Calculated properties

gas-phase negative ion formation via e⁻ + ZrOBr → ZrBr⁻ + O was studied in B2GP-PLYP-D3(BJ)//ωB97X-D3(BJ) (remark: not checked against measurements; spin-contaminated), where its thermodynamic threshold energy at 0 K equals 6.93 eV.
Within ωB97M-V//ωB97X-D3(BJ), the gas-phase dissociative ionization e⁻ + GeMe3(OMe) → GeMe3 + OCH3⁺ (rearranged) + 2 e⁻ (remark: not checked against measurements) is found to have a thermodynamic threshold energy at 0 K of 11.14 eV.
the gas-phase ion-pair formation e⁻ + TiCl3(acac) → TiCl2(acac)⁺ + Cl⁻ + e⁻ (acac: acetylacetonato) was studied in ωB97M-V//ωB97X-D3(BJ) (remark: not checked against measurements), where its thermodynamic threshold energy at 0 K equals 6.34 eV.
Within PBE0-D3(BJ)//ωB97X-D3(BJ), the gas-phase ion-pair formation e⁻ + TeOF3 → TeF3⁺ + O⁻ + e⁻ (remark: not checked against measurements) is found to have a thermodynamic threshold energy at 0 K of 10.08 eV.
Within CCSD(T)//ωB97X-D3(BJ), the gas-phase dissociative electron attachment e⁻ + CBrI2 → CBrI⁻ + I (remark: not checked against measurements) is found to have a thermodynamic threshold energy at 0 K of -0.33 eV.
Within PBE0-D3(BJ)//ωB97X-D3(BJ), dissociative electron capture by gaseous SiFClBr<sub>2</sub> to give SiFBr<sub>2</sub> + Cl⁻ (remark: not checked against measurements) is found to have a thermodynamic threshold energy at 0 K of 1.04 eV.
the gas-phase dissociative ionization e⁻ + WCl5(OMe2) → WCl4(OMe2) + Cl⁺ + 2 e⁻ was studied in B2GP-PLYP-D3(BJ)//ωB97X-D3(BJ) (remark: not checked against measurements), where its thermodynamic threshold energy at 0 K equals 15.76 eV.
Within r2SCAN-D4//ωB97X-D3(BJ), gas-phase negative ion formation via e⁻ + GeCl<sub>2</sub>Br → GeCl<sub>2</sub>⁻ + Br (remark: not checked against measurements) is found to have a thermodynamic threshold energy at 0 K of 0.09 eV.
the gas-phase ion-pair formation e⁻ + SiMe2Cl2 → SiMeCl2⁺ + CH3⁻ + e⁻ was studied in CCSD(T)//ωB97X-D3(BJ) (remark: not checked against measurements), where its thermodynamic threshold energy at 0 K equals 11.20 eV.
the dissociative (e,2e) reaction of gas-phase CoHCl leading to neutral CoCl and the H⁺ ion was studied in B2GP-PLYP-D3(BJ)//ωB97X-D3(BJ) (remark: not checked against measurements; spin-contaminated; an electronic state is unsure), where its thermodynamic threshold energy at 0 K equals 16.64 eV.
Within B2GP-PLYP-D3(BJ)//ωB97X-D3(BJ), the gas-phase dissociative ionization e⁻ + MgCl(SMe) → MgCl⁺ + SMe + 2 e⁻ (remark: not checked against measurements) is found to have a thermodynamic threshold energy at 0 K of 10.87 eV.
Within r2SCAN-D4//ωB97X-D3(BJ), the gas-phase dissociative ionization e⁻ + MoO2MeCl → Mo(O)MeCl⁺ + O + 2 e⁻ (remark: not checked against measurements) is found to have a thermodynamic threshold energy at 0 K of 14.91 eV.
the PF<sub>3</sub>⁻ + Pt DEA channel of gaseous Pt(PF<sub>3</sub>) was studied in ωB97M-V//ωB97X-D3(BJ) (remark: not checked against measurements; unsure, as CCSD(T) disagrees; includes a large, rough spin-orbit shift; a ground state's spin is unsure), where its thermodynamic threshold energy at 0 K equals 2.98 eV.
the gas-phase dissociative ionization e⁻ + Ta(OMe)3 → Ta(OMe)2 + OCH3⁺ (rearranged) + 2 e⁻ was studied in ωB97M-V//ωB97X-D3(BJ) (remark: not checked against measurements; a ground state's spin is unsure), where its thermodynamic threshold energy at 0 K equals 11.87 eV.
gas-phase negative ion formation via e⁻ + NiCl<sub>2</sub>(PH<sub>3</sub>) → NiCl(PH<sub>3</sub>)⁻ + Cl was studied in PBE0-D3(BJ)//ωB97X-D3(BJ) (remark: not checked against measurements; the double hybrid and the other functionals disagree), where its thermodynamic threshold energy at 0 K equals 1.96 eV.
gas-phase negative ion formation via e⁻ + GaH<sub>2</sub>(NH<sub>2</sub>) → GaH(NH<sub>2</sub>)⁻ + H was studied in r2SCAN-D4//ωB97X-D3(BJ) (remark: not checked against measurements), where its thermodynamic threshold energy at 0 K equals 2.26 eV.
the gas-phase electron-impact dissociative ionization e + CoCl<sub>2</sub>(NH<sub>3</sub>) → CoCl<sub>2</sub>⁺ + NH<sub>3</sub> + 2e was studied in PBE0-D3(BJ)//ωB97X-D3(BJ) (remark: not checked against measurements), where its thermodynamic threshold energy at 0 K equals 11.51 eV.
the gas-phase ion-pair formation e⁻ + Si(nPr) → Si⁻ + nPr⁺ (rearranged) + e⁻ was studied in ωB97M-V//ωB97X-D3(BJ) (remark: not checked against measurements), where its thermodynamic threshold energy at 0 K equals 8.67 eV.
Within B2GP-PLYP-D3(BJ)//ωB97X-D3(BJ), the gas-phase dissociative electron attachment e⁻ + nacnac → CH3NC(CH3)CHC(CH3)N⁻ + CH3 (parent molecule: the neutral radical of the N,N'-dimethyl-2,4-pentanediiminato ligand) (remark: not checked against measurements; spin-contaminated) is found to have a thermodynamic threshold energy at 0 K of 0.98 eV.
dissociative electron capture by gaseous SbO<sub>2</sub>Br to give SbO<sub>2</sub> + Br⁻ was studied in CCSD(T)//ωB97X-D3(BJ) (remark: not checked against measurements), where its thermodynamic threshold energy at 0 K equals -1.10 eV.
the gas-phase dissociative electron attachment e⁻ + ZnMe(tBu) → Zn(tBu)⁻ + CH3 was studied in PBE0-D3(BJ)//ωB97X-D3(BJ) (remark: not checked against measurements), where its thermodynamic threshold energy at 0 K equals 2.03 eV.
Within ωB97M-V//ωB97X-D3(BJ), the gas-phase ion-pair formation e⁻ + CrF4 → CrF3⁺ + F⁻ + e⁻ (remark: not checked against measurements) is found to have a thermodynamic threshold energy at 0 K of 11.81 eV.
Within CCSD(T)//ωB97X-D3(BJ), gas-phase negative ion formation via e⁻ + YCl<sub>2</sub> → YCl⁻ + Cl (remark: not checked against measurements) is found to have a thermodynamic threshold energy at 0 K of 4.23 eV.
Within r2SCAN-D4//ωB97X-D3(BJ), the gas-phase dissociative ionization e⁻ + ZrCp2Me2 → ZrCp2Me + CH3⁺ + 2 e⁻ (remark: not checked against measurements) is found to have a thermodynamic threshold energy at 0 K of 12.57 eV.
the gas-phase dissociative ionization e⁻ + SnHMe3 → SnMe3⁺ + H + 2 e⁻ was studied in B2GP-PLYP-D3(BJ)//ωB97X-D3(BJ) (remark: not checked against measurements), where its thermodynamic threshold energy at 0 K equals 9.45 eV.
Within B2GP-PLYP-D3(BJ)//ωB97X-D3(BJ), the gas-phase dissociative ionization e⁻ + InMe2(OMe) → InMe(OMe)⁺ + CH3 + 2 e⁻ (remark: not checked against measurements) is found to have a thermodynamic threshold energy at 0 K of 9.09 eV.
Within PBE0-D3(BJ)//ωB97X-D3(BJ), the gas-phase dissociative ionization e⁻ + Ga(allyl)Me → Ga(allyl) + CH3⁺ + 2 e⁻ (remark: not checked against measurements) is found to have a thermodynamic threshold energy at 0 K of 11.18 eV.
the gas-phase dissociative electron attachment e⁻ + InMe(iPr) → In(iPr) + CH3⁻ was studied in B2GP-PLYP-D3(BJ)//ωB97X-D3(BJ) (remark: not checked against measurements), where its thermodynamic threshold energy at 0 K equals 1.10 eV.
Within B2GP-PLYP-D3(BJ)//ωB97X-D3(BJ), the gas-phase ion-pair formation e⁻ + MoOCl(OiPr) → MoOCl⁻ + OiPr⁺ (rearranged) + e⁻ (remark: not checked against measurements; a ground state's spin is unsure) is found to have a thermodynamic threshold energy at 0 K of 8.50 eV.
Within CCSD(T)//ωB97X-D3(BJ), dissociative electron attachment to gas-phase Ni(CO)(PH<sub>3</sub>) producing Ni(CO)⁻ and PH<sub>3</sub> (remark: not checked against measurements; some of this molecule's thresholds have a large triples correction) is found to have a thermodynamic threshold energy at 0 K of 0.85 eV.
Within CCSD(T)//ωB97X-D3(BJ), dissociative electron ionisation of an isolated TaHF molecule into TaH⁺, atomic fluorine and 2 outgoing electrons (remark: not checked against measurements; a ground state's spin is unsure) is found to have a thermodynamic threshold energy at 0 K of 13.62 eV.
Within r2SCAN-D4//ωB97X-D3(BJ), the gas-phase ion-pair formation e⁻ + Ti(NMe2)(OH) → Ti(NMe2)⁺ + OH⁻ + e⁻ (remark: not checked against measurements) is found to have a thermodynamic threshold energy at 0 K of 9.45 eV.